Simulation summary

When Cr on Sr's site in cubic SrTiO3 in Pm-3m (in the growth that favours it most, with chemical potentials relative to the elements of 0 eV for Cr and -3.12 eV for Sr) is calculated with r2SCAN with HSE06 band edges (remark: not checked against measurements), the ΔEf(q = +4) with the Fermi energy at the VBM is -4.67 eV, the ΔEf(q = +3) with the Fermi energy at the VBM is -4.17 eV, the ΔEf(q = +2) with the Fermi energy at the VBM is -2.77 eV, the ΔEf(q = +1) with the Fermi energy at the VBM is -1.65 eV, the ΔEf(q = 0) with the Fermi energy at the VBM is 1.48 eV and the midgap formation energy is 0.02 eV.
When amorphous Cu60Zr40 (without spin) is calculated with PBEsol on rescaled r2SCAN cells (remark: not checked against measurements; a learned potential made the glass), the density (ρ) is 7.85 g/cc.
We ran PBEsol on HSE06 geometries on an indium vacancy adjacent to gallium at the indium position in bixbyite In2O3 in Ia-3 (charge 0, spin 1/2, on the In site with 6 O at a mean 2.19 Å and the In site with 6 O at a mean 2.19 Å, about C1 symmetry, nucleus: O with 1 O at 1.31 Å and 2 In at 2.45 to 2.49 Å, with the most spin) (remark: the sign means little, as η is near 1) and found that its ¹⁷O CQ is -13.6 MHz.
When F5Mo in C2/m is calculated with optB88-vdW//rev-vdW-DF2 (remark: not checked against measurements; has imaginary modes; open d shells are described poorly without a U), the harmonic-phonon reaction enthalpy for formation from solid Mo and F2 gas (298 K, 1 bar) is -2.597 eV/atom.
We ran ωB97M-V/SMD//B3LYP-D4 on the intermediate of the Sn(OH)3-OSn(OH)3 + HF reaction (SnO2 cluster model, Sn–O cleavage, in water) (4 further explicit waters, etchant at 1 mol/L, a path on which the metal first binds the new group; at this point: with the bond whole and a new group other than water on the metal) and found that its Wiberg bond index of the Sn–O bond to the leaving group is 0.40, its charge of the central Sn in Knizia's intrinsic atomic orbital scheme is 1.99 e, its IAO charge q(O) of the leaving atom is -0.85 e and its Wiberg bond order (WBO) of the new tin–fluorine bond is 0.46.
When an oxygen vacancy adjacent to zirconium at the hafnium position in monoclinic HfO2 in P21/c (on the O site with 3 Hf neighbours at a mean 2.08 Å, net spin 1 μB at charge +1 and 0 μB at charge 0, in a metastable form at charge 0) is calculated with HISS (remark: such values missed their lab check), the vertical luminescence energy for conduction-band electron capture, initial defect charge +1 is 0.79 eV and the vertical optical ionization energy, electron to the conduction band, initial charge state 0 is 2.93 eV.
When hydroxylated wurtzite ZnO(0001) (5.6 bridging OH/nm²) following adsorption of 5.5 HF/nm² (1.08 nm² cell) is calculated with rev-vdW-DF2//r2SCAN+rVV10 (remark: a rebuilt layer, which a real surface needn't reach; the polar slab has an unscreened field), the vacuum level shift relative to the unmodified surface, referenced to the electrostatic potential deep in the slab is 2.96 eV.
When a near-interface N vacancy in SiO2/Si3N4 (0.7 Å into the amorphous Si3N4 from interface 1, at a site bonded to 3 Si, Fermi level at the VBM of amorphous Si3N4, against N2 molecules) is calculated with r2SCAN meta-GGA (remark: one site in one model; the defect moves or rebonds away from this site; not checked against measurements), the defect formation energy in charge state +1 is 2.04 eV.
We ran r2SCAN+rVV10 on zirconium substituting for tungsten next to one hydrogen adatom in free-standing monolayer 2H-WS2 (remark: the same atoms are lower as another defect; not checked against measurements) and found that its formation energy when neutral (from hcp Zr, H2 gas and bcc W) is -0.34 eV.
When gallium at the nickel position in NiSi in Pnma is calculated with PBEsol + defect scattering theory (remark: not checked against measurements), the isotropic average of the dilute-limit defect resistivity per at.% is 10.7 μΩ cm per at.%.
When the reaction N-H* + N-SiHCl2* → (N)2SiHCl* + HCl (later ligand exchange; following N-H* + SiHCl3 → N-SiHCl2* + HCl; the grafted Si is bonded to one NH of the surface) on β-Si3N4 (0001) surface with NH2 and NH densities of 6.0 and 6.0 nm⁻², respectively (1.50 nm² cell) is calculated with r2SCAN+rVV10, the d_Si-N (new bond, final state) is 1.80 Å.
We ran LAK on r2SCAN geometries on a Ga atom (bonded to 4 O; 3.13 Å from the defect) at an O vacancy holding one H (charge +1; as H on metal; the missing O was bonded to 2 In and 2 Zn; nearest metals Zn at 1.8 Å, In at 2.1 Å, In at 2.5 Å, Zn at 2.6 Å and In at 3.1 Å) in amorphous 3:1:2 indium-gallium-zinc oxide (remark: such values missed their lab check; a learned potential made the glass; the sign means little, as η is near 1) and found that its ⁷¹Ga C_Q is 15.0 MHz.